- H-terminated Ge(001)-(2×1), reaction SiH2(g) + H* → SiH3* (insertion in a surface bond) at a surface Sn atom next to Ge, lateral cell area of 2.56 nm²: r2SCAN+rVV10 (remark: not checked against measurements; no saddle was found) reaction barrier referenced to the starting point of the path 0.00 eV
- amorphous InGaZnO4 (cooled at 3 K/ps), In atom (bonded to 6 O at 2.07 to 2.38 Å), defect-free, quenched sample 3: DFT (r2SCAN) (remark: such values missed their lab check, which had only other elements; a learned potential made the glass) ¹¹⁵In C_Q -98 MHz, quadrupolar asymmetry 0.86
- BeI(g) + e⁻ → Be(g) + I⁻(g): ωB97M-V//ωB97X-D3(BJ) (remark: not checked against measurements) thermochemical onset at 0 K -0.80 eV
- the reaction NH3* + F* → NH2* + HF* on Al-terminated Al3Ti(110): harmonic transition-state theory on RPBE//rev-vdW-DF2 (remark: a lower minimum lies just before the saddle) 200 °C forward rate constant per site at unit coverages, log10(k/s⁻¹) -1.7, 300 °C forward rate constant per site at unit coverages, log10(k/s⁻¹) 0.8, 400 °C forward rate constant per site at unit coverages, log10(k/s⁻¹) 2.5